As4Te3 (space group R-3m), +1.6% biaxial strain in the (0001) plane
functional: OFR2
computed energy gap: 0.00 eV

Ag6Co (space group R-3)
functional: EAM (force field)
lowest Γ-point phonon frequency excluding acoustic modes (imaginary reported as negative): 92.89 cm^-1